Computed values

compound  symmetry  case  method  ionization energy [eV]
rubidium potassium hydride (RbKH2)  R-3m  (11-20) surface plane, 4.1 Å thick layer  DFT-PBE  3.43